DFT (PBEsol) predicts that W substituting for Si at the (112)[1-10] symmetric tilt grain boundary in C11b MoSi2 (one solute atom per 0.82 nm²) (remark: not checked against measurements) has a Rice-Wang change in the work of separation per solute atom (negative if embrittling) (solute at its most stable site on either fracture surface) of 0.17 eV. DFT (PBEsol) predicts that P substituting for Al at the Σ7 (321)[-111] symmetric tilt grain boundary in CsCl-type NiAl (Γ = 1/0.92 atoms/nm²) (remark: not checked against measurements) has a Rice-Wang change in the work of separation per solute atom (negative if embrittling) (solute left where the cleavage finds it) of -0.09 eV. RPBE gives B at the Σ7 (321)[-111] symmetric tilt grain boundary in bcc W (one solute atom per 0.94 nm²) (remark: only its sign in r2SCAN was checked against measurements) a Rice-Wang change in the work of separation per solute atom (negative if embrittling) (solute left where the cleavage finds it) of 0.82 eV. DFT (PBEsol) gives interfacial Mn in the Cu(111)/Ta-TaN(0001) coincidence interface (Ta-terminated TaN, WC structure type) (0.66 nm² of interface per solute atom, surface cell ratio 4:3, relative rotation 30°, residual TaN strain -0.6% / -0.6%) (remark: the same calculation in r2SCAN missed its lab check; an idealized interface, with no sites tried inside the TaN; the conductor would break within itself first) a Rice-Wang change in the work of separation per solute atom (negative if embrittling) (solute on the Cu fracture surface) of 0.10 eV. rev-vdW-DF2 predicts that Mn at the Cu(111)/h-BN interface (coherent, 2 BN layers) (0.66 nm² of interface per solute atom, surface cell ratio 1:1, relative rotation 0°, residual BN strain 0.7% / 0.7%) (remark: the same calculation in r2SCAN missed its lab check; an idealized interface, with no sites tried inside the BN) has a Rice-Wang change in the work of separation per solute atom (negative if embrittling) (solute on the Cu fracture surface) of -0.02 eV. DFT (PBEsol) predicts that Ni at the Σ19 (116)[1-10] symmetric tilt grain boundary in bcc Mo (Γ = 1/0.61 atoms/nm²) (remark: only its sign in r2SCAN was checked against measurements) has a Rice-Wang change in the work of separation per solute atom (negative if embrittling) (solute left where the cleavage finds it) of 0.12 eV. DFT (PBEsol) predicts that ruthenium solute at the Σ11[1-10](113) symmetrical tilt grain boundary in face-centered cubic copper (Γ = 1/0.85 atoms/nm²) (remark: only its sign in r2SCAN was checked against measurements) has a Rice-Wang change in the work of separation per solute atom (negative if embrittling) (solute left where the cleavage finds it) of 0.96 eV. RPBE gives copper substituting for aluminum at the Σ9 (221)[1-10] symmetric tilt grain boundary in CsCl-type RuAl (Γ = 1/0.80 atoms/nm²) (remark: not checked against measurements) a Rice-Wang change in the work of separation per solute atom (negative if embrittling) (solute at its most stable site on either fracture surface) of -0.36 eV. DFT (r2SCAN) gives interstitial H at the metastable form of the coincidence interface of C54 TiSi2(001) with N-terminated TiN(111) (one solute atom per 1.38 nm², matched at 7:19 surface cells, rotated by 4.2°, TiN strained by -3.1% and -3.6%, with a the shortest axis and c the longest) (remark: this method missed its lab check; an idealized interface, with no sites tried inside the TiN; the clean interface may be only metastable; the fracture surfaces are metastable; the host has moments that may be an artifact; the conductor would break within itself first) a Rice-Wang change in the work of separation per solute atom (negative if embrittling) (solute on the TiSi2 fracture surface) of -0.96 eV and a change in the work of separation per area (solute on the TiSi2 fracture surface) of -0.11 J/m². DFT (PBEsol) predicts that interstitial B at the Si-terminated CoSi2(111)–Ta-terminated WC-type TaN(0001) coincidence boundary (0.86 nm² of interface per solute atom, surface cell ratio 7:12, relative rotation 10.9°, residual TaN strain -2.2% / -2.2%) (remark: the same calculation in r2SCAN missed its lab check; an idealized interface, with no sites tried inside the TaN; the conductor would break within itself first) has a Rice-Wang change in the work of separation per solute atom (negative if embrittling) (solute on the CoSi2 fracture surface) of 0.81 eV. DFT (r2SCAN) predicts that Al replacing Ni at the (011) twin boundary in NiSi with the MnP structure (Γ = 1/0.66 atoms/nm²) (remark: not checked against measurements) has a Rice-Wang change in the work of separation per solute atom (negative if embrittling) (solute at its most stable site on either fracture surface) of -0.75 eV, a change in the work of separation per area (solute at its most stable site on either fracture surface) of -0.18 J/m² and a free-surface segregation energy from a substitutional site in bulk NiSi (negative if bound) (solute at its most stable site on either fracture surface) of -1.44 eV. RPBE gives Cl at the Cu(111)/Al-terminated wurtzite AlN(0001) coincidence interface (0.72 nm² of interface per solute atom, surface cell ratio 13:9, relative rotation 13.9°, residual AlN strain -2.2% / -2.2%) (remark: the same calculation in r2SCAN missed its lab check; an idealized interface, with no sites tried inside the AlN; the conductor would break within itself first) a Rice-Wang change in the work of separation per solute atom (negative if embrittling) (solute on the Cu fracture surface) of -1.67 eV. DFT (r2SCAN) predicts that Si substituting for Al at the coincidence interface of NiAl(110) with bcc Ta(110) (Γ = 1/0.70 atoms/nm², 2:3 interface supercell, twisted by 0°, Ta lattice strained 0.1% and 0.1%) (remark: this method missed its lab check; an idealized interface, with no sites tried inside the Ta; the conductor would break within itself first) has a Rice-Wang change in the work of separation per solute atom (negative if embrittling) (solute on the NiAl fracture surface) of 0.05 eV and a change in the work of separation per area (solute on the NiAl fracture surface) of 0.01 J/m². DFT (r2SCAN) predicts that Sn substituting for Al at the (101)[010] symmetric tilt grain boundary in θ-CuAl2 (one solute atom per 0.92 nm²) (remark: not checked against measurements; a lower structure of the clean boundary exists) has a Rice-Wang change in the work of separation per solute atom (negative if embrittling) (solute left where the cleavage finds it) of -0.47 eV, a change in the work of separation per area (solute left where the cleavage finds it) of -0.08 J/m² and a free-surface segregation energy from a substitutional site in bulk CuAl2 (negative if bound) (solute left where the cleavage finds it) of -0.84 eV. DFT (r2SCAN) gives S at the coincidence interface of Cu(111) with N-terminated TiN(111) (one solute atom per 0.66 nm², matched at 4:3 surface cells, rotated by 30°, TiN strained by -2.4% and -2.4%) (remark: this method missed its lab check; an idealized interface, with no sites tried inside the TiN) a Rice-Wang change in the work of separation per solute atom (negative if embrittling) (solute on the TiN fracture surface) of -0.40 eV and a change in the work of separation per area (solute on the TiN fracture surface) of -0.10 J/m². DFT (r2SCAN) gives aluminum at the coincidence-lattice interface between the (111) face of Cu and the (110) face of Mo (Γ = 1/1.11 atoms/nm², 10:8 interface supercell, twisted by 5.3°, Mo lattice strained 0.3% and -1.7%) (remark: this method missed its lab check; an idealized interface, with no sites tried inside the Mo; the conductor would break within itself first) a Rice-Wang change in the work of separation per solute atom (negative if embrittling) (solute on the Cu fracture surface) of 0.05 eV and a change in the work of separation per area (solute on the Cu fracture surface) of 0.01 J/m². DFT (r2SCAN) predicts that hcp Ru (11-23)[1-100] symmetric tilt grain boundary containing Al (Γ = 1/0.83 atoms/nm²) (remark: only its sign was checked against measurements; the host has moments that may be an artifact) has a Rice-Wang change in the work of separation per solute atom (negative if embrittling) (solute at its most stable site on either fracture surface) of -0.62 eV and a change in the work of separation per area (solute at its most stable site on either fracture surface) of -0.12 J/m². DFT (r2SCAN) gives chlorine solute at the Σ11[1-10](113) symmetrical tilt grain boundary in face-centered cubic rhodium (Γ = 1/0.84 atoms/nm²) (remark: only its sign was checked against measurements) a Rice-Wang change in the work of separation per solute atom (negative if embrittling) (solute at its most stable site on either fracture surface) of -4.48 eV and a change in the work of separation per area (solute at its most stable site on either fracture surface) of -0.86 J/m². DFT (r2SCAN) gives V segregant at the coincidence interface between Cu(111) and β-Si3N4(0001) (0.50 nm² of interface per solute atom, surface cell ratio 9:1, relative rotation 0°, residual Si3N4 strain -0.3% / -0.3%) (remark: this method missed its lab check; an idealized interface, with no sites tried inside the Si3N4; the fracture surfaces are metastable; the conductor would break within itself first) a Rice-Wang change in the work of separation per solute atom (negative if embrittling) (solute on the Cu fracture surface) of 0.76 eV and a change in the work of separation per area (solute on the Cu fracture surface) of 0.24 J/m². DFT (r2SCAN) gives oxygen solute at the Σ11[1-10](113) symmetrical tilt grain boundary in face-centered cubic iridium (Γ = 1/0.86 atoms/nm²) (remark: only its sign was checked against measurements) a Rice-Wang change in the work of separation per solute atom (negative if embrittling) (solute left where the cleavage finds it) of -2.33 eV and a change in the work of separation per area (solute left where the cleavage finds it) of -0.44 J/m². RPBE predicts that C at the Mo(110)/N-terminated wurtzite AlN(000-1) coincidence interface (0.84 nm² of interface per solute atom, surface cell ratio 6:5, relative rotation 19.5°, residual AlN strain 1.4% / -0.6%) (remark: the same calculation in r2SCAN missed its lab check; an idealized interface, with no sites tried inside the AlN) has a Rice-Wang change in the work of separation per solute atom (negative if embrittling) (solute on the Mo fracture surface) of -0.28 eV. DFT (PBEsol) gives O at the Σ11 (113)[1-10] symmetric tilt grain boundary in fcc Al (one solute atom per 0.93 nm²) (remark: only its sign in r2SCAN was checked against measurements) a Rice-Wang change in the work of separation per solute atom (negative if embrittling) (solute at its most stable site on either fracture surface) of -0.39 eV. DFT (r2SCAN) gives Si-for-Ru substitution at the CSL interface of RuAl(110) and WC-type TaN(0001) (Ta-terminated) (1.51 nm² of interface per solute atom, surface cell ratio 6:10, relative rotation 24.7°, residual TaN strain 1.6% / -0.5%) (remark: this method missed its lab check; an idealized interface, with no sites tried inside the TaN; a lower, rearranged form isn't counted; the host has moments that may be an artifact; the conductor would break within itself first) a Rice-Wang change in the work of separation per solute atom (negative if embrittling) (solute on the TaN fracture surface) of -0.55 eV and a change in the work of separation per area (solute on the TaN fracture surface) of -0.06 J/m². RPBE predicts that cobalt at the coincidence-lattice interface of rhodium (111) with the titanium-terminated (111) face of TiN (1.00 nm² of interface per solute atom, surface cell ratio 16:13, relative rotation 13.9°, residual TiN strain -0.4% / -0.4%) (remark: the same calculation in r2SCAN missed its lab check; an idealized interface, with no sites tried inside the TiN; the conductor would break within itself first) has a Rice-Wang change in the work of separation per solute atom (negative if embrittling) (solute on the Rh fracture surface) of -0.13 eV. RPBE predicts that P at the coincidence interface of Ru(0001) with Si-terminated 3C-SiC(111) (one solute atom per 0.76 nm², matched at 4:3 surface cells, rotated by 30°, SiC strained by 1.4% and 1.4%) (remark: the same calculation in r2SCAN missed its lab check; an idealized interface, with no sites tried inside the SiC; includes a transfer of charge that parted faces wouldn't have) has a Rice-Wang change in the work of separation per solute atom (negative if embrittling) (solute on the SiC fracture surface) of -1.62 eV. DFT (r2SCAN) predicts that Cl substituting for Si at the coincidence interface of Si-terminated CoSi2(111) with bcc Ta(110) (Γ = 1/1.22 atoms/nm², 5:8 interface supercell, twisted by 24.7°, Ta lattice strained 0.5% and -1.5%) (remark: this method missed its lab check; an idealized interface, with no sites tried inside the Ta; the conductor would break within itself first) has a Rice-Wang change in the work of separation per solute atom (negative if embrittling) (solute on the Ta fracture surface) of -3.88 eV and a change in the work of separation per area (solute on the Ta fracture surface) of -0.51 J/m². DFT (PBEsol) predicts that S at the coincidence interface of Rh(111) with N-terminated wurtzite AlN(000-1) (one solute atom per 0.75 nm², matched at 4:3 surface cells, rotated by 30°, AlN strained by -0.1% and -0.1%) (remark: the same calculation in r2SCAN missed its lab check; an idealized interface, with no sites tried inside the AlN) has a Rice-Wang change in the work of separation per solute atom (negative if embrittling) (solute on the Rh fracture surface) of -1.82 eV. DFT (r2SCAN) predicts that interfacial F in the Ir(111)/Ta-TaN(0001) coincidence interface (Ta-terminated TaN, WC structure type) (1.02 nm² of interface per solute atom, surface cell ratio 16:13, relative rotation 13.9°, residual TaN strain 2.7% / 2.7%) (remark: this method missed its lab check; an idealized interface, with no sites tried inside the TaN; the host has moments that may be an artifact; the conductor would break within itself first) has a Rice-Wang change in the work of separation per solute atom (negative if embrittling) (solute on the TaN fracture surface) of -2.81 eV and a change in the work of separation per area (solute on the TaN fracture surface) of -0.44 J/m². RPBE gives Cu-doped Ru(0001)/bcc Ta(110) coincidence interface (Γ = 1/0.76 atoms/nm², 6:5 interface supercell, twisted by 19.5°, Ta lattice strained 0.2% and -1.8%) (remark: the same calculation in r2SCAN missed its lab check; an idealized interface, with no sites tried inside the Ta; the conductor would break within itself first) a Rice-Wang change in the work of separation per solute atom (negative if embrittling) (solute on the Ta fracture surface) of -0.69 eV. DFT (r2SCAN) gives O interstitial at the coincidence-site-lattice interface between IrAl(110) and Ta-terminated TaN(0001) with the WC structure (1.14 nm² of interface per solute atom, surface cell ratio 9:16, relative rotation 5.9°, residual TaN strain -0.4% / -4.2%) (remark: this method missed its lab check; an idealized interface, with no sites tried inside the TaN; the host has moments that may be an artifact; the conductor would break within itself first) a Rice-Wang change in the work of separation per solute atom (negative if embrittling) (solute on the IrAl fracture surface) of -0.25 eV and a change in the work of separation per area (solute on the IrAl fracture surface) of -0.04 J/m². RPBE+D4 gives As substituting for Si at the coincidence interface of C54 TiSi2(001) with two sheets of graphene (one solute atom per 0.59 nm², matched at 1:4 surface cells, rotated by 0.1°, graphene strained by -2.8% and -3.4%, with a the shortest axis and c the longest) (remark: the same calculation in r2SCAN missed its lab check; an idealized interface, with no sites tried inside the graphene) a Rice-Wang change in the work of separation per solute atom (negative if embrittling) (solute on the TiSi2 fracture surface) of 0.15 eV. r2SCAN+rVV10 gives S substituting for Si at the coincidence interface of Pnma NiSi(010) with two sheets of graphene (one solute atom per 1.13 nm², matched at 4:21 surface cells, rotated by 12.6°, graphene strained by 2.4% and 1%) (remark: the same calculation in r2SCAN missed its lab check; an idealized interface, with no sites tried inside the graphene) a Rice-Wang change in the work of separation per solute atom (negative if embrittling) (solute on the NiSi fracture surface) of -0.17 eV and a change in the work of separation per area (solute on the NiSi fracture surface) of -0.02 J/m².